DFT results

CCSD(T)//ωB97X-D3(BJ) predicts that the gas-phase silylation reaction HfI4 + SiH4 → Hf(SiH3)I3 + HI (remark: not checked against measurements; its basis overbinds saddles with such heavy atoms, so the barrier is probably too low) has an activation enthalpy at 298 K (from separated reactants, singlet path) of 198.5 kJ/mol. CCSD(T)//ωB97X-D3(BJ) gives H + Zn(CH3)2 → H2 + Zn(CH2)(CH3) (abstraction, gas phase) (remark: the same calculation in ωB97M-V missed its lab check on activation energies; its basis overbinds saddles with such heavy atoms, so the barrier is probably too low) an activation enthalpy at 298 K (from separated reactants, doublet path) of 33.1 kJ/mol. CCSD(T)//PBE0-D3(BJ) predicts that the gas-phase reaction As(NMe2)3 → AsH(NMe2)2 + MeN=CH2 (remark: not checked against measurements) has an activation enthalpy at 298 K (one step) of 317.8 kJ/mol. CCSD(T)//ωB97M-V gives the gas-phase reaction BiH2I → BiH + HI (remark: not checked against measurements; the products need a change of spin) an activation enthalpy at 298 K (one step) of 137.6 kJ/mol. r²SCAN-D4//ωB97X-D3(BJ) gives the oxidative addition reaction Rh(CH2CHCH2)(CO) + NH3 → RhH(CH2CHCH2)(NH2)(CO) in the gas phase (remark: the same calculation in ωB97M-V missed its lab check on activation energies) an activation enthalpy at 298 K (from separated reactants, singlet path) of -2.8 kJ/mol. PW6B95-D3(BJ)//ωB97X-D3(BJ) gives the oxidative addition reaction Ir(CH2CHCH2)(CO)2 + HCl → IrH(CH2CHCH2)Cl(CO)2 in the gas phase (remark: the same calculation in ωB97M-V missed its lab check on activation energies) an activation enthalpy at 298 K (from separated reactants, singlet path) of 40.9 kJ/mol. ωB97M(2)//PBE0-D3(BJ) gives the gas-phase reaction TaBr5 + SiH4 → TaHBr4 + SiH3Br (remark: not checked against measurements) an activation enthalpy at 298 K (one step, from separated reactants) of 71.1 kJ/mol. ωB97M-V//PBE0-D3(BJ) gives the gas-phase reaction GaH2Et → GaH + C2H6 (remark: not checked against measurements) an activation enthalpy at 298 K (one step) of 237.7 kJ/mol, a Gibbs energy of activation at 298 K and 1 bar (one step) of 241 kJ/mol, a Gibbs energy of activation at 500 K and 1 bar (one step) of 242 kJ/mol and a Gibbs energy of activation at 700 K and 1 bar (one step) of 244 kJ/mol. PBE0-D3(BJ) gives the gas-phase reaction TaF4(NiPr2) → TaHF4 + iPrN=CMe2 (remark: not checked against measurements; the saddle lies below the separated products) an activation enthalpy at 298 K (one step) of 174.9 kJ/mol and an activation entropy at 298 K and 1 bar (one step) of -12 J/(mol K). CCSD(T)//PBE0-D3(BJ) predicts that the gas-phase reaction CoHBr → Co + HBr (remark: not checked against measurements; the program warned about an electronic state) has an activation enthalpy at 298 K (one step) of 229.2 kJ/mol. PW6B95-D3(BJ)//ωB97X-D3(BJ) gives the gas-phase protolysis CoCp(CO)2 + HCl → CoCl(CO)2 + CpH (remark: the same calculation in ωB97M-V missed its lab check on activation energies) an activation enthalpy at 298 K (from separated reactants, singlet path) of 113.2 kJ/mol. CCSD(T)//PBE0-D3(BJ) predicts that the gas-phase reaction Sb(NMe2)3 + HF → SbF(NMe2)2 + HNMe2 (remark: not checked against measurements; the reactants first form a complex; the barrier from the reactants' complex may be much higher) has an activation enthalpy at 298 K (one step, from separated reactants) of -35.9 kJ/mol.